DFT results

compound & space group & case & method & remark & result \\
\hline
monoclinic KPb2Rb3Zn2 & No. 6 & keeping the Rb3KCd2Pb2 lattice & DFT-HSE06 & - & calculated E_gap 0.37 eV \\
trigonal AlAs2Ga2P & No. 156 & - & GAM & - & formation energy per atom -0.15 eV/atom \\
rhombohedral Ba3Se4Zn & No. 167 & +1.6% uniaxial deformation along [0001] & DFT-r2SCAN & - & calculated E_gap 2.16 eV \\
monoclinic As3BiK6Na6 & No. 8 & - & r²SCAN0 & - & calculated E_gap 1.33 eV \\
tetragonal GeRh4TiZn2 & No. 123 & - & PET-MAD-S 1.6 (machine-learned potential) & - & G_Hill 70.50 GPa; Young's modulus (Voigt–Reuss–Hill average) 187.2 GPa; elastic constant C11 286.6 GPa; elastic constant C12 105.0 GPa; elastic constant C13 148.2 GPa; elastic constant C33 252.2 GPa \\
tetragonal GaIn2N7Sc4 & No. 107 & +1.6% uniaxial deformation along [001] & DFT-PBEsol & - & E(ε) − E(0) 2.157 meV atom⁻¹; σ_uniaxial (tensile > 0) 3.852 GPa \\
rhombohedral AuSn & No. 166 & - & HSE12 & doubtful: it relaxed to a cell whose proportions differ from the given one's by over 8% & density of states within about 0.2 eV of the Fermi energy 0.330 states/eV per atom; avg. Fermi velocity v_F 15.26 10⁵ m/s; structural energy difference relative to the P63/mmc form 75.69 meV atom⁻¹ \\
rock-salt CdTe & No. 225 & (110) in-plane biaxial strain of +1.5% & DFT-PBEsol & - & density of states within about 0.2 eV of the Fermi energy 0.472 states/eV per atom; avg. Fermi velocity v_F 5.760 10⁵ m/s; E(ε) − E(0) 2.626 meV atom⁻¹; avg. in-plane stress (+ = tension) 1.143 GPa \\
La4GeZrO10 & Amm2 & on the lattice of La4HfZrO10 & rSCAN & - & calculated E_gap 3.28 eV \\
tetragonal CHN & No. 107 & - & rVV10 & - & formation energy per atom 0.21 eV/atom \\
orthorhombic FeIr3 & No. 63 & - & DFT-PBEsol & - & average volume per atom 13.4 Å³/atom \\
cubic Mg2NbO6Sc & No. 225 & - & LAK & - & average volume per atom 13.0 Å³/atom \\
orthorhombic C26H18N4Ni & No. 36 & external pressure of 4 GPa & DFT-HSE06 & - & calculated smallest direct gap 1.994 eV \\
hexagonal CNi3 & No. 182 & (10-10) in-plane biaxial strain of +2.25% & DFT-PBEsol & - & density of states within about 0.2 eV of the Fermi energy 0.652 states/eV per atom; E(ε) − E(0) 8.709 meV atom⁻¹; avg. in-plane stress (+ = tension) 6.604 GPa \\
Ba3Al2O6 & I4/mmm & - & DFT-PBEsol & - & calculated smallest direct gap 1.602 eV \\
Fe2Co2Al7 & C2/m & - & PBEsol+DMFT & - & maximum long-time d-shell magnetic moment in the paramagnetic phase 0.676 Bohr magnetons; maximum short-time (τ = 0) d-shell moment 1.786 Bohr magnetons; mass enhancement m*/m 1.742 \\
La3ScTi5Ga6 & F222 & - & MACE-MPA-0 (machine-learned potential) & - & average volume per atom 22.1 Å³/atom \\
orthorhombic AuBa4CuSi6 & No. 42 & - & SevenNet-0 (machine-learned potential) & - & compression modulus 50 GPa \\
ZrS3 & P21/m & +6.75% shear strain between [001] and [010] & SCAN+rVV10 & - & electron effective mass 0.74 m0 \\
orthorhombic Al2CoFe5 & No. 55 & - & DFT-PBEsol & - & average volume per atom 11.5 Å³/atom \\
orthorhombic AsK2PSi & No. 46 & - & DFT-PBEsol & - & average volume per atom 27.7 Å³/atom \\
hexagonal Si2Zr & No. 181 & keeping the TaSi2 lattice & DFT-HSE06 & - & density of states within about 0.2 eV of the Fermi energy 0.305 states/eV per atom \\
monoclinic Ta2TiW4 & No. 12 & - & EAM (force field) & without LO-TO splitting & ω_max(Γ) 276 cm-1 \\
rhombohedral AsSbSc2 & No. 166 & (10-10) in-plane biaxial strain of -0.75% & DFT-PBEsol & - & average volume per atom 21.9 Å³/atom \\
cubic CoNbNi4 & No. 216 & - & PET-OMat-S (machine-learned potential) & without LO-TO splitting & ω_max(Γ) 438 cm-1 \\
orthorhombic GaO4V & No. 30 & - & DFT-r2SCAN & - & min. optical phonon freq. at Γ (imag. as negative) 138.3 cm-1 \\
rhombohedral Bi2TeZn & No. 160 & keeping the ZnSb2Te lattice & rev-vdW-DF2 & - & elastic constant C44 9.05 GPa; VRH Poisson's ratio 0.375 \\
tetragonal Co4Cr & No. 87 & - & rMS-RPBEl & doubtful: it includes the strain energy of another functional's geometry & formation energy per atom 0.11 eV/atom \\
orthorhombic CdLa6SiZn4 & No. 65 & - & DFT-r2SCAN & - & mass density 6.342 g/cm^3; average nearest-neighbour interatomic distance 3.185 angstrom; unit-cell edge length a 5.314 angstrom; unit cell dimension b 16.05 angstrom; c-axis lattice parameter 7.584 angstrom; avg. NN distance at the La site (14 neighbors) 3.490 angstrom \\
orthorhombic N2Zn3 & No. 69 & - & DFT-r2SCAN & - & average volume per atom 11.7 Å³/atom \\
tetragonal Ba2BiN6Sc & No. 123 & - & DFT-PBEsol & - & calculated E_gap 0.00 eV \\
tetragonal PtRh2Zr3 & No. 123 & - & DFT-HSE06 & - & formation energy per atom -0.94 eV/atom \\